Calculated properties

[LDA] Au2In2Te3Se (P1) (remark: doubtful: it includes the strain energy of another functional's geometry): enthalpy of formation = -0.12 eV atom⁻¹
[AM05] S5SeSr6 (C2/m) (remark: doubtful: it includes the strain energy of another functional's geometry): enthalpy of formation = -2.07 eV atom⁻¹
[revTPSS] NiPRh (P4/nmm): enthalpy of formation = -0.71 eV atom⁻¹
[rSCAN] AlPtNiZn (I-4m2) (remark: doubtful: it includes the strain energy of another functional's geometry): enthalpy of formation = -0.67 eV atom⁻¹
[r2SCAN] B3CPt8 (P4/mmm): enthalpy of formation = 0.17 eV atom⁻¹
[HSE06] Cl4K2Te (I4/mmm): enthalpy of formation = -1.40 eV atom⁻¹
[MS-B86bl] SbAsO4 (I41md): enthalpy of formation = -1.03 eV atom⁻¹
[rMS-RPBEl] AuCuMgPd (Pmmm): enthalpy of formation = -0.48 eV atom⁻¹